DFT results

According to rev-vdW-DF2//r2SCAN+rVV10, bis(ethylcyclopentadienyl)ruthenium adsorbed on a full inhibitor layer of dichlorodimethylsilane (bound by SiMe2Cl2 + H* → SiC2H6Cl* + HCl; 2.6 per nm²) on amorphous Si3N4 with 4.3 NH2 and 4.3 NH per nm² (1.16 nm² cell) (remark: not checked against measurements; one patch of a glass that a learned potential made; the slab has a lower form) has an energy of molecular adsorption, with negative values meaning bound of -0.76 eV. At the rev-vdW-DF2//r2SCAN+rVV10 level, aniline adsorbed on OH-terminated amorphous SiO2 (4.1 OH nm⁻²) (1.45 nm² supercell) (remark: not checked against measurements; one patch of a glass that a learned potential made; the slab has a lower form) shows an energy of molecular adsorption, with negative values meaning bound of -1.03 eV.